DFT results

YPt2B2C in I4/mmm by r2SCAN meta-GGA => intrinsic resistivity at 300 K 45.0 μΩ·cm